Calculated properties

HSE06 + spin-orbit coupling predicts that electrons in C₁₀H₁₈CaO₅ (P1̄) (remark: The electrons are so heavy that they may hop rather than move in bands, which the calculation assumes) has a Seebeck coefficient S at T = 300 K and doping concentration 1e+18 cm⁻³ of -678 μV/K, a Seebeck coefficient S at T = 300 K and doping concentration 1e+19 cm⁻³ of -480 μV/K, a Seebeck coefficient S at T = 300 K and doping concentration 1e+20 cm⁻³ of -284 μV/K and a Seebeck coefficient S at T = 300 K and doping concentration 1e+21 cm⁻³ of -102 μV/K.
HSE06 + spin-orbit coupling gives electrons in SrAg₂SiSe₂S₂ (C2) a Seebeck coefficient S at T = 600 K and doping concentration 1e+18 cm⁻³ of -410 μV/K, a Seebeck coefficient S at T = 600 K and doping concentration 1e+19 cm⁻³ of -219 μV/K and a Seebeck coefficient S at T = 600 K and doping concentration 1e+20 cm⁻³ of -78 μV/K.
r2SCAN + spin-orbit coupling gives holes in Ag₂CdGeTeSe₃ (Cm) (remark: The undoped crystal's own electrons and holes change the coefficient by 10 μV/K or more up to 10¹⁸ per cm³ at 300 K, up to 10¹⁹ at 600 K and up to 10²⁰ at 900 K, and the second set's often at heavier doping and lower temperature too. Those values, of which some even have their sign reversed, hang on the gap, and on giving electrons and holes the same relaxation time. r2SCAN usually makes a gap too narrow. HSE06 gives these bands a gap of 0.65 eV) a Seebeck coefficient S at T = 600 K and doping concentration 1e+18 cm⁻³ of -70 μV/K, a Seebeck coefficient S at T = 600 K and doping concentration 1e+19 cm⁻³ of 259 μV/K, a Seebeck coefficient S at T = 600 K and doping concentration 1e+20 cm⁻³ of 240 μV/K and a Seebeck coefficient S at T = 600 K and doping concentration 1e+21 cm⁻³ of 100 μV/K.
DFT-r2SCAN gives NaSi₂O₄(OH)·H₂O (Fdd2) a largest longitudinal piezoelectric stress constant of 0.23 C/m2, an effective d_33 along the optimum direction of 2.9 pC/N, a largest shear piezoelectric strain coefficient of 2.9 pC/N, an abs(d_h) of 3.3 pC/N, a longitudinal g_max of 68.1 mV m/N and a largest squared electromechanical coupling coefficient for thickness vibration of 1.5 %.
r2SCAN+rVV10 gives Nb₂Se₉ (C2/c) (remark: without LO-TO splitting) a highest Γ-point phonon frequency of 327 cm⁻¹.
r2SCAN + spin-orbit coupling gives holes in YSeS (Immm) (remark: The undoped crystal's own electrons and holes change the coefficient by 10 μV/K or more up to 10¹⁸ per cm³ at 600 K and up to 10²⁰ at 900 K, and the second set's often at heavier doping and lower temperature too. Those values, of which some even have their sign reversed, hang on the gap, and on giving electrons and holes the same relaxation time. r2SCAN usually makes a gap too narrow. HSE06 gives these bands a gap of 1.24 eV) a maximum S²σ/τ at 300 K of 12 ×10¹⁰ W/(m K² s), a maximum S²σ/τ at 600 K of 29 ×10¹⁰ W/(m K² s) and a maximum S²σ/τ at 900 K of 42 ×10¹⁰ W/(m K² s).
r2SCAN+rVV10 predicts that ZnSiP (Cm) (at 300 K) has a frequency at 50% cumulative lattice thermal conductivity of 109 cm⁻¹ and a frequency at 90% cumulative lattice thermal conductivity of 206 cm⁻¹.
r2SCAN+U gives Ca2MoF8 (C2/m) an average on-site IFC (Ca) of 153 N/m, an average on-site IFC (Mo) of 467 N/m and an average on-site IFC (F) of 125 N/m.
r2SCAN + spin-orbit coupling predicts that Ag₂GeTe₂S (Cmc2₁) (remark: The undoped crystal's own electrons and holes change the coefficient by 10 μV/K or more up to 10¹⁸ per cm³ at 300 K, up to 10¹⁹ at 600 K and up to 10²⁰ at 900 K, and the second set's often at heavier doping and lower temperature too. Those values, of which some even have their sign reversed, hang on the gap, and on giving electrons and holes the same relaxation time. r2SCAN usually makes a gap too narrow. HSE06 gives these bands a gap of 0.62 eV) has an intrinsic c-axis thermopower at 300 K of -340 μV/K, an intrinsic c-axis thermopower at 600 K of -197 μV/K and an intrinsic c-axis thermopower at 900 K of -120 μV/K.
DFT-HSE06 predicts that Ca2CoReO6 (P21/c) has an electronic dielectric constant of 5.12, a refractive index n of 2.26, a Δn of 0.056, a reflectance R (hν < E_g) of 0.150 and an electronic dipole polarizability of 16.0 Å³ per formula unit.
DFT-r2SCAN predicts that Ag₅(PO₄)Se (P4/nmm) has a frequency of the highest phonon mode of 1029 cm⁻¹, an ω_LO,max at Γ of 1029 cm⁻¹, a ⟨ω_ph⟩ of 280 cm⁻¹, a Debye temperature from the mean phonon frequency of 538 K, a largest phonon DOS gap of 341 cm⁻¹ and an energy of zero-point lattice vibrations of 52.1 meV per atom.
HSE06 + spin-orbit coupling gives electrons in SrGa₄O₇ (Pmn2₁) a Seebeck coefficient S at T = 300 K and doping concentration 1e+18 cm⁻³ of -363 μV/K, a Seebeck coefficient S at T = 300 K and doping concentration 1e+19 cm⁻³ of -177 μV/K and a Seebeck coefficient S at T = 300 K and doping concentration 1e+20 cm⁻³ of -51 μV/K.